When SiH3N(CH3)2 adsorbed on Co/Si-terminated CoSi(100) precovered with 3.4 CO per nm² (1.17 nm² cell) is calculated with r²SCAN+rVV10//rev-vdW-DF2 (remark: the same calculation in rev-vdW-DF2 missed its lab check on clean surfaces; an adsorbed state may be short-lived; it may split as it lands; the slab's lower magnetic state isn't used), the adsorption energy (negative if bound) is -2.56 eV. We ran PBEsol on HSE06 geometries on the point defect Ir_Zn in B4 OZn (charge +2, spin 1/2, about Cs symmetry, nucleus: O with 4 Zn at 1.94 to 1.98 Å, 5.05 Å from the atom with the most spin, mean of 2 alike) (remark: sensitive to the k-mesh) and found that its quadrupole coupling eQVzz/h of ¹⁷O is -0.49 MHz and its net spin on the atom (in its Voronoi cell) is 0.009 electrons. We ran r²SCAN on HSE06 geometries on Nᵢ-Nᵢ in wurtzite AlN in P6₃mc, No. 186 (charge +1, spin 1/2, about C1 symmetry, nucleus: Al with 4 N at 1.87 to 1.88 Å, 2.66 Å from the atom with the most spin) and found that its quadrupole coupling eQVzz/h of ²⁷Al is 4.88 MHz and its net spin on the atom (in its Voronoi cell) is 0.007 electrons. When the etch step *In + *AsH2 + HF(g) → *In-F + AsH3(g) (HF turning AsH2 into AsH3, with its F going to In; once the site has reacted with 2 HF) on clean In₀.₅Ga₀.₅As(110) surface (1.46 nm² cell) is calculated with HSE06-D3(BJ)//r²SCAN+rVV10 (remark: not checked against measurements; a higher saddle may lie on the way; the alloy is an ordered stand-in; the barrier may be largely the molecule's release from another site; the saddle covers only a later part of the step; the saddle covers only part of the step), the reverse barrier (from the adsorbed products) is 0.82 eV.